Task: estimate the GGA-PBEsol result for normal spinel magnesium aluminate (uniaxially strained by -4.5% along [111], zero transverse strain).
Answer: energy relative to the unstrained cell 24.80 meV/atom and uniaxial stress, positive in tension -18.52 GPa

Q: What does GGA-PBEsol give for Ir₇NiTa₄ in C2/m, no. 12 ((001) in-plane biaxial strain of -1%)?
A: The density of states within about 0.4 eV of the Fermi level is 0.572 states/eV per atom, the energy relative to the unstrained cell is 4.735 meV/atom and the mean in-plane stress, positive in tension is -5.293 GPa.

Q: What does r²SCAN give for Ba₂CdF₆ in P3̄m1, no. 164 (lattice fixed to that of Ba₂MgF₆)?
A: The lowest optical phonon at the zone centre (negative if imaginary) is -90.06 cm⁻¹, the mean electronic relative permittivity is 2.677, the long-wavelength refractive index (mean over directions) is 1.636 and the birefringence (extraordinary less ordinary index) is 0.010.

Task: estimate the DFT-LDA result for CaCd₂Te₄Zn in I4̄, no. 82.
Answer: formation energy -0.58 eV per atom